Simulation summary

According to r²SCAN+rVV10, EtOH adsorbed on bare β-Si3N4(0001) (coverage 0.67 per nm², intact) (remark: the surface is metastable, as it has a lower form; at best metastable, as a reacted form is lower in r2SCAN+rVV10) has a shortest bond from adsorbate H to surface Si of 1.94 Å and a largest change in C-H bond length on adsorption of 0.038 Å.

According to r2SCAN, a Zn atom (neighbours O at 1.93, 1.96 and 2.06 Å; nearest metal Ga at 2.71 Å; 1.96 Å from the defect) at an O vacancy holding one H (charge 0; as H on metal; the missing O was bonded to 1 Ga and 3 Zn; nearest metals Ga at 1.6 Å, Zn at 2.0 Å, Zn at 2.1 Å, Zn at 2.8 Å and Ga at 3.2 Å) in amorphous Ga-Zn oxide (Ga:Zn = 1:5) (remark: a learned potential made the glass; this form is never the stable one in HSE06) has a net s spin on the atom (in its PAW sphere) of 0.065 electrons, a net p spin on the atom (in its PAW sphere) of 0.053 electrons and a net d spin on the atom (in its PAW sphere) of 0.006 electrons.

At the HSE06 at r²SCAN's lattice level, the C-F pair (C_O–F_i) in alpha-quartz O2Si (charge -1, C1 symmetry, local vibrational mode: the only one, shared by the defect's F and C, in a phonon gap) (remark: its lab check passed, but had no case like this) shows a harmonic wavenumber of 1033 cm-1.

According to DD-r²SCAN, C on O's site next to interstitial H in monoclinic HfO2 in P21/c (on the O site with 3 Hf neighbours at a mean 2.08 Å, net spin 0 μB at charge +3 and 1 μB at charge +2, in a metastable form at charge +2) (remark: it has rearranged away from the named sites; one charge is never the lowest (negative U); such values missed their lab check) has a relaxation energy (charge +3, from the geometry of charge +2) of 1.28 eV, a Huang Rhys factor (charge +3, from the geometry of charge +2) of 42, an effective phonon energy (charge +3, along the +3/+2 configuration coordinate) of 25 meV, a relaxation energy (charge +2, from the geometry of charge +3) of 1.06 eV, a Huang Rhys factor (charge +2, from the geometry of charge +3) of 33 and an effective phonon energy (charge +2, along the +3/+2 configuration coordinate) of 26 meV.

At the optB88-vdW//rev-vdW-DF2 level, Ti(CH3CH(CH3)O)4(NH2) adsorbed on N/Ti-terminated TiN(100) (remark: the same calculation in rev-vdW-DF2 missed its lab check) shows a formation energy (against Ti(s), CH4(g), H2O(g), NH3(g) and H2(g)) of -1.39 eV.

At the LDA on r²SCAN+rVV10 geometries level, a free-standing (-101) film of 8 cation layers cut from monoclinic (P21/c) Hf0.5Zr0.5O2 (Hf and Zr in alternate planes, with 4 H2O taken up on each face per 35 Å² cell) (remark: not checked against measurements; some molecules are loosely bound and turn easily; sensitive to the arrangement of H) shows a magnitude of the difference between its faces' vacuum levels of 0.00 eV.

At the ωB97M-V//r²SCAN+rVV10 level, the reaction Si-H* + AlMe3 → Si-AlMe2* + CH4 (ligand exchange on a hydrogen-ended surface) on Si0.5Ge0.5(100)-(2×1):H surface (one H per dimer atom) (slab model with a 1.22 nm² lateral cell) (remark: not checked against measurements; one random arrangement of the alloy) shows an activation barrier (from the adsorbed state) of 1.28 eV, a transition-state energy (relative to the separated reactants) of 0.71 eV, a reverse barrier (from the adsorbed products) of 1.58 eV and an overall barrier (largest rise from any state to a later one, desorption included) of 1.28 eV.

At the LDA level, an antiparallel bilayer of HfS2 sliding from AbC AcB to AbC BaC stacking (at -2% biaxial strain, sites lettered from the bottom, anions in capitals) (remark: not checked against measurements) shows an energy of a shear domain wall (Frenkel-Kontorova model) of 0.650 eV/nm, an energy of a tensile domain wall (Frenkel-Kontorova model) of 1.033 eV/nm and a width of a tensile domain wall (Frenkel-Kontorova model) of 8.00 nm.

According to binary-encounter-Bethe (BEB) theory on Hartree-Fock orbitals with an ωB97M-V threshold, gaseous RuBr (name: ruthenium monobromide) (remark: not checked against measurements; its ionization threshold is unsure; Hartree-Fock's electronic state may differ from DFT's) has a peak total electron-impact ionization cross section of 10.6 Å² and an electron energy at the peak of the ionization cross section of 64 eV.

According to r²SCAN ΔSCF on r²SCAN+rVV10 geometries, a C atom (in C11H13Hf; bonded to H, 2 C and Hf, and to Ru of the surface; one of 2 alike) of reacted HfCp2Me2 (split into C11H13Hf (on Ru) and CH3 (on Ru)) on pristine ruthenium (0001) substrate (adsorbed at an areal density of 0.99/nm²) (remark: not checked against measurements; other products may be lower) has a core-level C 1s binding-energy shift (relative to C bonded to H, 2 C and Hf in gaseous HfCp2Me2, after adding the adsorbate-free surface's work function) of -0.44 eV, an initial-state part of the C 1s shift (relative to C bonded to H, 2 C and Hf in gaseous HfCp2Me2, after adding the adsorbate-free surface's work function) of 2.04 eV and a final-state (screening) part of the C 1s shift (relative to C bonded to H, 2 C and Hf in gaseous HfCp2Me2, after adding the adsorbate-free surface's work function) of -2.48 eV.

According to scalar-relativistic r²SCAN, an isolated Be⁰–V⁰ atom pair (lowest-energy electronic solution found, interaction potential in units of the bare nucleus–nucleus Coulomb energy) (remark: not checked against measurements) has a screening function (0.07 Å apart) of 0.613, a screening function (0.1 Å apart) of 0.517, a screening function (0.125 Å apart) of 0.455, a screening function (0.15 Å apart) of 0.404, a screening function (0.2 Å apart) of 0.321 and a screening function (0.25 Å apart) of 0.254.

At the r²SCAN ΔSCF level, the O-S pair (ON–SN) in w-AlN (charge 0, atom: Al with 1 O at 1.88 Å, 2 N at 1.93 to 1.94 Å, 1 S at 2.37 Å and 1 Al at 2.54 Å, 1.9 Å from the defect) (remark: such values missed their lab check, which had only other elements) shows a core-level Al 2p binding-energy shift (relative to the perfect crystal) of -0.70 eV, an initial-state part of the Al 2p shift (relative to the perfect crystal) of -0.30 eV and a final-state (screening) part of the Al 2p shift (relative to the perfect crystal) of -0.40 eV.

At the CCSD(T)//ωB97X-D3(BJ) level, the reaction CrOBr2(g) + e⁻ → CrOBr⁺(g) + Br(g) + 2e⁻ (remark: not checked against measurements; some of this molecule's thresholds have a large triples correction; spin-contaminated; a ground state's spin is unsure) shows a thermochemical threshold energy at 0 K of 12.16 eV.

According to ωB97M-V/SMD//B3LYP-D4 with 12 explicit outer waters and a learned potential's vibrations, the aqueous conversion of [In(C2H8N2)(OH)(H2O)3]²⁺ (octahedral, singlet, ligand bound by 2 amine N) to [In(C2H8N2)(OH)(H2O)4]²⁺ (pentagonal bipyramidal, singlet, ligand bound by 2 amine N) (balanced by liquid water; ligand, in any protonation state: ethylenediamine) (remark: not checked against measurements; unsure by about 10 kJ/mol) has a standard Gibbs energy change at 25 °C of 26.0 kJ/mol.

At the r²SCAN + transition-state theory with a kT/h prefactor level, an O vacancy near the interface of amorphous SiO2 on amorphous InGaZnO4 (model 2) (1.8 Å into the amorphous SiO2 from interface 1, total charge 0, reaction: Si-Si + H2O → Si-OH + H-Si) (remark: one path at one site in one model; the bonds that change differ from those named; may include a change elsewhere in the stack; more than one step, with one saddle converged; not checked against measurements) shows a log10 of the zero-point-corrected forward rate per second (at 125 °C) of 8.3, a log10 of the zero-point-corrected forward rate per second (at 400 °C) of 10.4, a log10 of the zero-point-corrected reverse rate per second (at 125 °C) of -21.2 and a log10 of the zero-point-corrected reverse rate per second (at 400 °C) of -7.0.

At the r²SCAN-D4/SMD//B3LYP-D4 with no outer waters level, the aqueous conversion of [Cu(C2H7NO)(OH)(H2O)2]⁺ (square pyramidal, doublet, ligand bound by 1 alcohol OH and 1 amine N, protonated at coordinated alcohol O) to [Cu(C2H6NO)(H2O)2]⁺ (square planar, doublet, ligand bound by 1 alcohol O and 1 amine N) (balanced by liquid water; ligand, in any protonation state: ethanolamine) (remark: not checked against measurements) shows a standard Gibbs energy change at 25 °C of -3.8 kJ/mol.

At the CCSD(T)//ωB97X-D3(BJ) level, gas-phase CO⁺ formation via e⁻ + Pd(CO)2 → Pd(CO) + CO⁺ + 2e⁻ (remark: not checked against measurements) shows a thermochemical threshold energy at 0 K of 15.42 eV.

At the r2SCAN level, the Cl-O pair (Cl_O–O_i) in alpha-Al2O3 in R-3c (charge state +1) shows a Bader charge of Al (one atom 1.4 Å from the defect's centre) of 2.49 e, a Bader charge of O (one atom 1.4 Å from the defect's centre) of -0.83 e, a Bader charge of O (one atom 1.7 Å from the defect's centre) of -0.94 e, a Bader charge of Al (one atom 2.2 Å from the defect's centre) of 2.49 e, a Bader charge of O (one atom 2.2 Å from the defect's centre) of -1.67 e and a Bader charge of O (one atom 2.3 Å from the defect's centre) of -1.67 e.

At the HSE06 on r²SCAN geometries level, a Ga atom (bonded to 4 O at 1.81 to 1.89 Å) (the lower in coupling of 2 such) in low-density amorphous structure of InGaZnO4 at 4.75 grams per cubic centimetre (pristine structure from quench run 7) (remark: such values missed their lab check; a learned potential made the glass) shows a quadrupole coupling C_Q of ⁷¹Ga of -17.7 MHz.

According to r2SCAN, the (111) intrinsic stacking fault in a random fcc Al0.917Ge0.083 alloy (unsegregated) (remark: this method missed its lab check) has a fault energy of 122 mJ/m².

According to PBEsol, tin cluster (n = 2) on a bare TaN(100) substrate in the distorted cubic phase (most stable flat-lying geometry) (remark: a soft, vacancy-free slab, unlike the real crystal) has a shortest Sn-Sn distance within the cluster of 3.10 Å, a shortest distance to a surface N atom of 2.28 Å, a net Bader charge on the cluster of 0.12 e, a net Hirshfeld spin moment on the cluster of 0.0 μB and an adhesion energy against the free cluster frozen in this shape (positive if bound) of 4.73 eV.

According to HSE06, the Σ83 (119)[1-10] symmetric tilt grain boundary in diamond-cubic Si (remark: not checked against measurements; a lower structure may exist; may depend on the cell's size) has a work of separation of 2.47 J/m².

According to r²SCAN+rVV10 on r²SCAN geometries, an additional lithium atom in an amorphous Si-rich SiN:H matrix with 13 atomic percent hydrogen (q = +1, midgap Fermi level, mean over the most stable site in each supercell) (remark: not checked against measurements; the glass is a bond-switching model) has a solution energy (against bulk Li) of -1.04 eV and a solution energy (against a free Li atom) of -2.66 eV.

According to HSE06, substitutional Cu on the Ti site (CuTi) in anatase O2Ti (charge +2, spin 5/2, about Cs symmetry, nucleus: Cu with 6 O at 1.93 to 2.01 Å, part of the defect and with the most spin) (remark: transition-metal guests' couplings missed their lab check; a lower, rearranged state exists; much of the isotropic part may be the PAW potential's error; the orbital term is left out, and may be large) has an isotropic ⁶³Cu hyperfine coupling a of -142 MHz.

According to r2SCAN, a Ga atom (bonded to 4 O; 3.84 Å from the defect) at interstitial H (charge +1; as a hydroxyl; nearest metals Ga at 2.3 Å, Ga at 2.6 Å, Ga at 2.7 Å, Ga at 2.8 Å and Ga at 2.9 Å) in Ga2O3 in the amorphous phase (remark: not checked against measurements; a learned potential made the glass; includes a lasting rearrangement of the glass; without the cell's charged background, about 0.2 eV higher per unit of positive charge; with the core hole its sign may differ) has an initial-state Ga 1s binding-energy shift (relative to its element's mean in the defect-free film) of 0.17 eV and an initial-state Ga 1s binding-energy shift (relative to the same atom without the defect) of 0.06 eV.

According to r2SCAN, polar orthorhombic (Pca21) HfO2 with Si on 6.25% of the cation sites ((001) film at -1% biaxial strain, one quasi-random Hf30Si2O64 cell, uniform polarization reversal with oxygen crossing the cation planes, through Pbcm) (remark: not checked against measurements) has a switching barrier of 202.2 meV per formula unit, an energy of the reversed state relative to the start, with the dopants left in place of -0.3 meV per formula unit and a spontaneous polarization (half the charge switched along c) of 81.2 μC/cm².

At the PBEsol level, substitutional In on the Si site (InSi) in B20 CoSi in P213 (remark: not checked against measurements) shows a change in formation energy at a hydrostatic volume change of -1.5% of 222 meV, a change in formation energy at a hydrostatic volume change of +1.5% of -215 meV, a change in formation energy at -2% biaxial strain in the (001) plane of 378 meV, a change in formation energy at +2% biaxial strain in the (001) plane of -333 meV, a change in formation energy at -1% strain under uniaxial stress along [100] of 66 meV and a change in formation energy at +1% strain under uniaxial stress along [100] of -62 meV.

According to PBEsol, randomly distributed B interstitials in Al in Fm-3m (12.0 defects per 100 lattice sites) has a typical distance from B to the nearest B of 3.21 Å, a typical distance from B to the nearest Al of 2.10 Å and a typical distance from Al to the nearest Al of 2.75 Å.

At the ωB97M-V/SMD//B3LYP-D4 level, Si–Si bond cleavage by water in the Si cluster model SiH2(OH)-SiH3 in the aqueous phase (direct mechanism in pure water, no adduct, 3 extra explicit H2O) (remark: this method missed its lab check) shows a Gibbs energy of the reactant complex relative to the separated reactants (25 °C) of 14.7 kJ/mol, a Gibbs energy of the first transition state relative to the separated reactants (Si-O forms, Si-Si breaks and H transfer, 25 °C) of 101.8 kJ/mol, a Gibbs energy of the intermediate relative to the separated reactants (with the bond broken and a new group on the center, 25 °C) of 80.1 kJ/mol and a Gibbs energy of the product complex relative to the separated reactants (25 °C) of -94.7 kJ/mol.

According to PBEsol + Boltzmann transport with a constant mean free path, K2Mg5Sn3 in I4/mmm (r2SCAN structure) (remark: the same calculation in r2SCAN missed its lab check; a component's sign depends on the scattering that is assumed; so anisotropic that a polycrystal's value can lie far from the mean; numerically unsure, as it hardly conducts in one direction) has an ordinary weak-field Hall coefficient at 295 K (negative if electron-like) (field along a) of -30.0 ×10⁻¹⁰ m³/C, an ordinary weak-field Hall coefficient at 295 K (negative if electron-like) (field along c) of 23.2 ×10⁻¹⁰ m³/C and an ordinary weak-field Hall coefficient at 295 K (negative if electron-like) (averaged over directions) of -12.3 ×10⁻¹⁰ m³/C.

According to r2SCAN, Au2BaSb2 in P21/m (relaxed using the r2SCAN functional, b the shortest axis and c the longest) (remark: without dispersion, so weakly bound layers or chains may lie too far apart) has a mean Fermi velocity of 7.30 ×10⁵ m/s.

At the r²SCAN-D4//ωB97X-D3(BJ) level, the gas-phase dissociation Ta(NtBu)(NEt2)2 → Ta(NEt2)2 + NtBu (remark: not checked against measurements) shows a bond dissociation energy at 0 K of 5.87 eV.